[collision-limit rate theory on PBE0-D3(BJ)//ωB97X-D3(BJ)] the gas-phase protolysis ZrH2Cl2 + H2 → ZrH3Cl + HCl (remark: the same calculation in ωB97M-V missed its lab check on rates; no saddle was found, and the real rate may be far lower): log10 of an upper bound on the rate constant in cm³ molecule⁻¹ s⁻¹ (100 °C, high-pressure limit) = -37.3, log10 of an upper bound on the rate constant in cm³ molecule⁻¹ s⁻¹ (200 °C, high-pressure limit) = -31.1, log10 of an upper bound on the rate constant in cm³ molecule⁻¹ s⁻¹ (300 °C, high-pressure limit) = -27.1, log10 of an upper bound on the rate constant in cm³ molecule⁻¹ s⁻¹ (400 °C, high-pressure limit) = -24.3
[collision-limit rate theory on PW6B95-D3(BJ)//ωB97X-D3(BJ)] homogeneous gas-phase protolytic reaction between In(CH₃O)₂F and CH₃OH producing In(CH₃O)₃ and HF (remark: the same calculation in ωB97M-V missed its lab check on rates; no saddle was found, and the real rate may be far lower): log10 of an upper bound on the rate constant in cm³ molecule⁻¹ s⁻¹ (100 °C, high-pressure limit) = -15.9, log10 of an upper bound on the rate constant in cm³ molecule⁻¹ s⁻¹ (200 °C, high-pressure limit) = -14.7, log10 of an upper bound on the rate constant in cm³ molecule⁻¹ s⁻¹ (300 °C, high-pressure limit) = -14.0, log10 of an upper bound on the rate constant in cm³ molecule⁻¹ s⁻¹ (400 °C, high-pressure limit) = -13.5
[collision-limit rate theory on PBE0-D3(BJ)//ωB97X-D3(BJ)] the gas-phase protolysis InF3 + (CH3)3CNH2 → In((CH3)3CNH)F2 + HF (remark: the same calculation in ωB97M-V missed its lab check on rates; no saddle was found, and the real rate may be far lower; the pair may be trapped as a complex): log10 of an upper bound on the rate constant in cm³ molecule⁻¹ s⁻¹ (100 °C, high-pressure limit) = -12.1, log10 of an upper bound on the rate constant in cm³ molecule⁻¹ s⁻¹ (200 °C, high-pressure limit) = -11.8, log10 of an upper bound on the rate constant in cm³ molecule⁻¹ s⁻¹ (300 °C, high-pressure limit) = -11.5, log10 of an upper bound on the rate constant in cm³ molecule⁻¹ s⁻¹ (400 °C, high-pressure limit) = -11.3
[collision-limit rate theory on PW6B95-D3(BJ)//ωB97X-D3(BJ)] the gas-phase protolysis Sc(CH3O)Cl2 + CH3OH → Sc(CH3O)2Cl + HCl (remark: the same calculation in ωB97M-V missed its lab check on rates; no saddle was found, and the real rate may be far lower; the pair may be trapped as a complex): log10 of an upper bound on the rate constant in cm³ molecule⁻¹ s⁻¹ (100 °C, high-pressure limit) = -14.1, log10 of an upper bound on the rate constant in cm³ molecule⁻¹ s⁻¹ (200 °C, high-pressure limit) = -13.2, log10 of an upper bound on the rate constant in cm³ molecule⁻¹ s⁻¹ (300 °C, high-pressure limit) = -12.6, log10 of an upper bound on the rate constant in cm³ molecule⁻¹ s⁻¹ (400 °C, high-pressure limit) = -12.2
[collision-limit rate theory on r²SCAN-D4//ωB97X-D3(BJ)] TaH(CH₃O)₄ + AlH₃ → TaH₂(CH₃O)₃ + AlH₂(CH₃O) (gas-phase ligand exchange) (remark: not checked against measurements; no saddle was found, and the real rate may be far lower; the pair may be trapped as a complex): log10 of an upper bound on the rate constant in cm³ molecule⁻¹ s⁻¹ (100 °C, high-pressure limit) = -9.7, log10 of an upper bound on the rate constant in cm³ molecule⁻¹ s⁻¹ (200 °C, high-pressure limit) = -9.5, log10 of an upper bound on the rate constant in cm³ molecule⁻¹ s⁻¹ (300 °C, high-pressure limit) = -9.4, log10 of an upper bound on the rate constant in cm³ molecule⁻¹ s⁻¹ (400 °C, high-pressure limit) = -9.3
[collision-limit rate theory on PBE0-D3(BJ)//ωB97X-D3(BJ)] homogeneous gas-phase protolytic reaction between TaH₃I₂ and H₂ producing TaH₄I and HI (remark: the same calculation in ωB97M-V missed its lab check on rates; no saddle was found, and the real rate may be far lower): log10 of an upper bound on the rate constant in cm³ molecule⁻¹ s⁻¹ (100 °C, high-pressure limit) = -33.9, log10 of an upper bound on the rate constant in cm³ molecule⁻¹ s⁻¹ (200 °C, high-pressure limit) = -28.4, log10 of an upper bound on the rate constant in cm³ molecule⁻¹ s⁻¹ (300 °C, high-pressure limit) = -24.8, log10 of an upper bound on the rate constant in cm³ molecule⁻¹ s⁻¹ (400 °C, high-pressure limit) = -22.3
[collision-limit rate theory on ωB97M-V//ωB97X-D3(BJ)] abstraction reaction AlH(CH₃)₂ + Br → Al(CH₃)₂ + HBr in the gas phase (remark: no saddle was found, and the real rate may be far lower; the pair may be trapped as a complex): log10 of an upper bound on the rate constant in cm³ molecule⁻¹ s⁻¹ (100 °C, high-pressure limit) = -9.6, log10 of an upper bound on the rate constant in cm³ molecule⁻¹ s⁻¹ (200 °C, high-pressure limit) = -9.5, log10 of an upper bound on the rate constant in cm³ molecule⁻¹ s⁻¹ (300 °C, high-pressure limit) = -9.5, log10 of an upper bound on the rate constant in cm³ molecule⁻¹ s⁻¹ (400 °C, high-pressure limit) = -9.4
[collision-limit rate theory on CCSD(T)//ωB97X-D3(BJ)] WH₃Cl₂ + BH₃ → WH₄Cl + BH₂Cl (gas-phase ligand exchange) (remark: not checked against measurements; no saddle was found, and the real rate may be far lower; the pair may be trapped as a complex; strong spin-orbit coupling is left out): log10 of an upper bound on the rate constant in cm³ molecule⁻¹ s⁻¹ (100 °C, high-pressure limit) = -16.4, log10 of an upper bound on the rate constant in cm³ molecule⁻¹ s⁻¹ (200 °C, high-pressure limit) = -14.7, log10 of an upper bound on the rate constant in cm³ molecule⁻¹ s⁻¹ (300 °C, high-pressure limit) = -13.5, log10 of an upper bound on the rate constant in cm³ molecule⁻¹ s⁻¹ (400 °C, high-pressure limit) = -12.7
[collision-limit rate theory on CCSD(T)//ωB97X-D3(BJ)] gas-phase reaction ZnCl₂ + (CH₃)₂NNH₂ → Zn(CH₃N(CH₃)NH)Cl + HCl (remark: the same calculation in ωB97M-V missed its lab check on rates; no saddle was found, and the real rate may be far lower): log10 of an upper bound on the rate constant in cm³ molecule⁻¹ s⁻¹ (100 °C, high-pressure limit) = -23.3, log10 of an upper bound on the rate constant in cm³ molecule⁻¹ s⁻¹ (200 °C, high-pressure limit) = -20.3, log10 of an upper bound on the rate constant in cm³ molecule⁻¹ s⁻¹ (300 °C, high-pressure limit) = -18.4, log10 of an upper bound on the rate constant in cm³ molecule⁻¹ s⁻¹ (400 °C, high-pressure limit) = -17.1
[collision-limit rate theory on r²SCAN-D4//ωB97X-D3(BJ)] the gas-phase protolysis Mo(NH2)3Cl2 + NH3 → Mo(NH2)4Cl + HCl (remark: the same calculation in ωB97M-V missed its lab check on rates; no saddle was found, and the real rate may be far lower; a second search found a slower path, over a saddle): log10 of an upper bound on the rate constant in cm³ molecule⁻¹ s⁻¹ (100 °C, high-pressure limit) = -19.7, log10 of an upper bound on the rate constant in cm³ molecule⁻¹ s⁻¹ (200 °C, high-pressure limit) = -17.3, log10 of an upper bound on the rate constant in cm³ molecule⁻¹ s⁻¹ (300 °C, high-pressure limit) = -15.7, log10 of an upper bound on the rate constant in cm³ molecule⁻¹ s⁻¹ (400 °C, high-pressure limit) = -14.5
[collision-limit rate theory on r²SCAN-D4//ωB97X-D3(BJ)] protolytic ligand substitution of InF₃(g) with CH₃CH(CH₃)OH(g) that produces In(CH₃CH(CH₃)O)F₂(g) and releases HF(g) (remark: the same calculation in ωB97M-V missed its lab check on rates; no saddle was found, and the real rate may be far lower; the pair may be trapped as a complex): log10 of an upper bound on the rate constant in cm³ molecule⁻¹ s⁻¹ (100 °C, high-pressure limit) = -12.2, log10 of an upper bound on the rate constant in cm³ molecule⁻¹ s⁻¹ (200 °C, high-pressure limit) = -12.0, log10 of an upper bound on the rate constant in cm³ molecule⁻¹ s⁻¹ (300 °C, high-pressure limit) = -11.8, log10 of an upper bound on the rate constant in cm³ molecule⁻¹ s⁻¹ (400 °C, high-pressure limit) = -11.7
[collision-limit rate theory on r²SCAN-D4//ωB97X-D3(BJ)] WH₃(O)Cl + BH₃ → WH₄(O) + BH₂Cl (gas-phase ligand exchange) (remark: not checked against measurements; no saddle was found, and the real rate may be far lower; the pair may be trapped as a complex): log10 of an upper bound on the rate constant in cm³ molecule⁻¹ s⁻¹ (100 °C, high-pressure limit) = -22.4, log10 of an upper bound on the rate constant in cm³ molecule⁻¹ s⁻¹ (200 °C, high-pressure limit) = -19.4, log10 of an upper bound on the rate constant in cm³ molecule⁻¹ s⁻¹ (300 °C, high-pressure limit) = -17.5, log10 of an upper bound on the rate constant in cm³ molecule⁻¹ s⁻¹ (400 °C, high-pressure limit) = -16.1
[collision-limit rate theory on PW6B95-D3(BJ)//ωB97X-D3(BJ)] gas-phase ligand exchange NiH(tmeda)Cl + SiH4 → NiH2(tmeda) + SiH3Cl, tmeda: tetramethylethylenediamine (remark: not checked against measurements; no saddle was found, and the real rate may be far lower; a ground state's spin is unsure; needs a change of spin, so may be far slower; a second search found a slower path, over a saddle): log10 of an upper bound on the rate constant in cm³ molecule⁻¹ s⁻¹ (100 °C, triplet path, high-pressure limit) = -18.6, log10 of an upper bound on the rate constant in cm³ molecule⁻¹ s⁻¹ (200 °C, triplet path, high-pressure limit) = -16.7, log10 of an upper bound on the rate constant in cm³ molecule⁻¹ s⁻¹ (300 °C, triplet path, high-pressure limit) = -15.4, log10 of an upper bound on the rate constant in cm³ molecule⁻¹ s⁻¹ (400 °C, triplet path, high-pressure limit) = -14.5
[collision-limit rate theory on CCSD(T)//ωB97X-D3(BJ)] homogeneous gas-phase protolytic reaction between TiHCl₃ and H₂ producing TiH₂Cl₂ and HCl (remark: the same calculation in ωB97M-V missed its lab check on rates; no saddle was found, and the real rate may be far lower): log10 of an upper bound on the rate constant in cm³ molecule⁻¹ s⁻¹ (100 °C, high-pressure limit) = -34.4, log10 of an upper bound on the rate constant in cm³ molecule⁻¹ s⁻¹ (200 °C, high-pressure limit) = -28.8, log10 of an upper bound on the rate constant in cm³ molecule⁻¹ s⁻¹ (300 °C, high-pressure limit) = -25.1, log10 of an upper bound on the rate constant in cm³ molecule⁻¹ s⁻¹ (400 °C, high-pressure limit) = -22.5
[collision-limit rate theory on PW6B95-D3(BJ)//ωB97X-D3(BJ)] homogeneous gas-phase protolytic reaction between Sn(OH)Cl and H₂O producing Sn(OH)₂ and HCl (remark: the same calculation in ωB97M-V missed its lab check on rates; no saddle was found, and the real rate may be far lower): log10 of an upper bound on the rate constant in cm³ molecule⁻¹ s⁻¹ (100 °C, high-pressure limit) = -19.4, log10 of an upper bound on the rate constant in cm³ molecule⁻¹ s⁻¹ (200 °C, high-pressure limit) = -17.3, log10 of an upper bound on the rate constant in cm³ molecule⁻¹ s⁻¹ (300 °C, high-pressure limit) = -15.9, log10 of an upper bound on the rate constant in cm³ molecule⁻¹ s⁻¹ (400 °C, high-pressure limit) = -14.9
[collision-limit rate theory on PW6B95-D3(BJ)//ωB97X-D3(BJ)] Sc(C₂H₅)Br₂ + Zn(C₂H₅)₂ → Sc(C₂H₅)₂Br + Zn(C₂H₅)Br (gas-phase ligand exchange) (remark: not checked against measurements; no saddle was found, and the real rate may be far lower): log10 of an upper bound on the rate constant in cm³ molecule⁻¹ s⁻¹ (100 °C, high-pressure limit) = -16.4, log10 of an upper bound on the rate constant in cm³ molecule⁻¹ s⁻¹ (200 °C, high-pressure limit) = -15.0, log10 of an upper bound on the rate constant in cm³ molecule⁻¹ s⁻¹ (300 °C, high-pressure limit) = -14.0, log10 of an upper bound on the rate constant in cm³ molecule⁻¹ s⁻¹ (400 °C, high-pressure limit) = -13.4
[collision-limit rate theory on r²SCAN-D4//ωB97X-D3(BJ)] the gas-phase protolysis NiCl2 + (CH3)2NNH2 → Ni(CH3N(CH3)NH)Cl + HCl (remark: the same calculation in ωB97M-V missed its lab check on rates; no saddle was found, and the real rate may be far lower; a ground state's spin is unsure; the pair may be trapped as a complex): log10 of an upper bound on the rate constant in cm³ molecule⁻¹ s⁻¹ (100 °C, high-pressure limit) = -13.4, log10 of an upper bound on the rate constant in cm³ molecule⁻¹ s⁻¹ (200 °C, high-pressure limit) = -12.5, log10 of an upper bound on the rate constant in cm³ molecule⁻¹ s⁻¹ (300 °C, high-pressure limit) = -11.9, log10 of an upper bound on the rate constant in cm³ molecule⁻¹ s⁻¹ (400 °C, high-pressure limit) = -11.5
[collision-limit rate theory on ωB97M-V//ωB97X-D3(BJ)] Ti(C₂H₅)₂F₂ + Zn(C₂H₅)₂ → Ti(C₂H₅)₃F + Zn(C₂H₅)F (gas-phase ligand exchange) (remark: not checked against measurements; no saddle was found, and the real rate may be far lower): log10 of an upper bound on the rate constant in cm³ molecule⁻¹ s⁻¹ (100 °C, high-pressure limit) = -24.5, log10 of an upper bound on the rate constant in cm³ molecule⁻¹ s⁻¹ (200 °C, high-pressure limit) = -21.3, log10 of an upper bound on the rate constant in cm³ molecule⁻¹ s⁻¹ (300 °C, high-pressure limit) = -19.2, log10 of an upper bound on the rate constant in cm³ molecule⁻¹ s⁻¹ (400 °C, high-pressure limit) = -17.7
[collision-limit rate theory on PW6B95-D3(BJ)//ωB97X-D3(BJ)] HfF₄ + GeH₄ → HfHF₃ + GeH₃F (gas-phase ligand exchange) (remark: not checked against measurements; no saddle was found, and the real rate may be far lower): log10 of an upper bound on the rate constant in cm³ molecule⁻¹ s⁻¹ (100 °C, high-pressure limit) = -30.6, log10 of an upper bound on the rate constant in cm³ molecule⁻¹ s⁻¹ (200 °C, high-pressure limit) = -25.8, log10 of an upper bound on the rate constant in cm³ molecule⁻¹ s⁻¹ (300 °C, high-pressure limit) = -22.7, log10 of an upper bound on the rate constant in cm³ molecule⁻¹ s⁻¹ (400 °C, high-pressure limit) = -20.5
[collision-limit rate theory on r²SCAN-D4//ωB97X-D3(BJ)] TaH₃Cl₂ + BH₃ → TaH₄Cl + BH₂Cl (gas-phase ligand exchange) (remark: not checked against measurements; no saddle was found, and the real rate may be far lower; the pair may be trapped as a complex): log10 of an upper bound on the rate constant in cm³ molecule⁻¹ s⁻¹ (100 °C, high-pressure limit) = -24.1, log10 of an upper bound on the rate constant in cm³ molecule⁻¹ s⁻¹ (200 °C, high-pressure limit) = -20.7, log10 of an upper bound on the rate constant in cm³ molecule⁻¹ s⁻¹ (300 °C, high-pressure limit) = -18.5, log10 of an upper bound on the rate constant in cm³ molecule⁻¹ s⁻¹ (400 °C, high-pressure limit) = -16.9
[collision theory for hard spheres 5 Å across] In(CH₃)F₂ + Al(CH₃)₃ → In(CH₃)₂F + Al(CH₃)₂F (gas-phase ligand exchange) (remark: not checked against measurements; no saddle was found, and the real rate may be far lower; the pair may be trapped as a complex): log10 of an upper bound on the rate constant in cm³ molecule⁻¹ s⁻¹ (100 °C, high-pressure limit) = -9.5, log10 of an upper bound on the rate constant in cm³ molecule⁻¹ s⁻¹ (200 °C, high-pressure limit) = -9.5, log10 of an upper bound on the rate constant in cm³ molecule⁻¹ s⁻¹ (300 °C, high-pressure limit) = -9.4, log10 of an upper bound on the rate constant in cm³ molecule⁻¹ s⁻¹ (400 °C, high-pressure limit) = -9.4
[collision theory for hard spheres 5 Å across] the gas-phase oxidative addition Ru(PhEt) + HBr → RuH(PhEt)Br, PhEt: ethylbenzene (remark: not checked against measurements; no saddle was found, and the real rate may be far lower; needs a change of spin, so may be far slower; may be far slower at low pressure): log10 of an upper bound on the rate constant in cm³ molecule⁻¹ s⁻¹ (100 °C, singlet path, high-pressure limit) = -9.5, log10 of an upper bound on the rate constant in cm³ molecule⁻¹ s⁻¹ (200 °C, singlet path, high-pressure limit) = -9.5, log10 of an upper bound on the rate constant in cm³ molecule⁻¹ s⁻¹ (300 °C, singlet path, high-pressure limit) = -9.4, log10 of an upper bound on the rate constant in cm³ molecule⁻¹ s⁻¹ (400 °C, singlet path, high-pressure limit) = -9.4
[collision theory for hard spheres 5 Å across] oxidative addition [Rh(Me-amd)(CO)] + HI → [RhH(Me-amd)I(CO)] in the gas phase, Me-amd: N,N'-dimethylacetamidinate (remark: not checked against measurements; no saddle was found, and the real rate may be far lower; may be far slower at low pressure): log10 of an upper bound on the rate constant in cm³ molecule⁻¹ s⁻¹ (100 °C, high-pressure limit) = -9.6, log10 of an upper bound on the rate constant in cm³ molecule⁻¹ s⁻¹ (200 °C, high-pressure limit) = -9.6, log10 of an upper bound on the rate constant in cm³ molecule⁻¹ s⁻¹ (300 °C, high-pressure limit) = -9.5, log10 of an upper bound on the rate constant in cm³ molecule⁻¹ s⁻¹ (400 °C, high-pressure limit) = -9.5
[collision theory for hard spheres 5 Å across] the gas-phase abstraction MoF5 + SiCl3 → MoF4 + SiCl3F (remark: not checked against measurements; no saddle was found, and the real rate may be far lower; one step's saddle wasn't found in DFT): log10 of an upper bound on the rate constant in cm³ molecule⁻¹ s⁻¹ (100 °C, high-pressure limit) = -9.6, log10 of an upper bound on the rate constant in cm³ molecule⁻¹ s⁻¹ (200 °C, high-pressure limit) = -9.6, log10 of an upper bound on the rate constant in cm³ molecule⁻¹ s⁻¹ (300 °C, high-pressure limit) = -9.5, log10 of an upper bound on the rate constant in cm³ molecule⁻¹ s⁻¹ (400 °C, high-pressure limit) = -9.5